formula; system; functional; remark; result
oxygen vacancy, low-density amorphous InGaZnO4, 4.75 g/cc; model 4 (168 atoms/cell); DD-PBE0 + transition-state theory with r2SCAN prefactors; "a learned potential made the glass; not checked against measurements; corrected for the glass's own relaxation"; "activation energy of the defect's diffusivity (charge +2, 100 to 400 °C) 1.56 eV; log10 of the diffusivity's Arrhenius prefactor in cm²/s (charge +2, 100 to 400 °C) -1.1"
monoclinic HfO2; Co in an interstitial position, M_tot = 0 μ_B at q = -1, M_tot = 1 μ_B at q = -2; HISS; "a lower electronic state was found; one charge is never the lowest (negative U); the host also self-traps holes; such values missed their lab check"; vertical emission energy if radiative (hole capture at charge -2) 3.20 eV